Calculated properties

At the PET-MAD-S 1.6 (machine-learned potential) level, PbZn3Hg2S5Se [Cm] shows a bulk elastic modulus of 51 GPa. At the PBEsol level, ordered Si0.1Ge0.9 [Cm] shows a bulk elastic modulus of 70 GPa. At the PET-OMAD-S (machine-learned potential) level, SrCaNH [R3m] shows a bulk elastic modulus of 48 GPa. At the PET-OMat-S (machine-learned potential) level, ordered LiAl0.5Ga0.5I4 [C2] shows a bulk elastic modulus of 4 GPa. At the PET-OMat-S (machine-learned potential) level, In2AlAs2Sb [Cm] shows a bulk elastic modulus of 49 GPa. At the PET-OMat-S (machine-learned potential) level, Ta8Cu [I4/mmm] shows a bulk elastic modulus of 185 GPa. At the BEEF-vdW level, Fe2CoSn [F-43m] shows a bulk elastic modulus of 148 GPa. At the PET-MAD-S 1.6 (machine-learned potential) level, InGaAlP3 [Cmc2_1] shows a bulk elastic modulus of 75 GPa. At the PBEsol level, CaMoN2 [P6_3/mmc] shows a bulk elastic modulus of 238 GPa. According to PBEsol, HfZrCr3Mo [R3m] has a bulk elastic modulus of 200 GPa. According to PET-MAD-S 1.6 (machine-learned potential), ZnSc2GeN4 [Pm] has a bulk elastic modulus of 139 GPa. At the HSE12 level, BaAu2Ga2 [I4/mmm] shows a bulk elastic modulus of 56 GPa. At the PBEsol level, Ti6RuTe2 [P-62m] shows a bulk elastic modulus of 136 GPa. At the PET-OMat-S (machine-learned potential) level, Ba2FeH6 [Fm-3m] shows a bulk elastic modulus of 41 GPa. According to HSE06, TiRhGa [P6_3/mmc] has a bulk elastic modulus of 183 GPa. At the PBEsol level, RbAgSe [P4/nmm] shows a bulk elastic modulus of 27 GPa.